Simulation summary

| Crystal | System | Theory | Remark | Quadrupole coupling eQVzz/h of ⁹¹Zr [MHz] | Field-gradient asymmetry η |
|---|---|---|---|---|---|
| monoclinic zirconium oxide | sulfur incorporated on the oxygen sublattice, charge -1, spin 1/2, on the O site with 3 Zr at a mean 2.09 Å, about C1 symmetry, nucleus: Zr with 7 O at 2.03 to 2.32 Å, 4.0 Å from the atom with the most spin | HSE06 | not checked against measurements; the sign means little, as η is near 1 | -27.6 | 0.91 |